| formula | symmetry | functional | dNN(Cd–Br) [Å] | dNN(Sr–Br) [Å] | dNN(Rb–Br) [Å] |
|---|---|---|---|---|---|
| Rb2SrCdBr6 | P2_1/c | r²SCAN+rVV10 | 2.76 | 2.99 | 3.40 |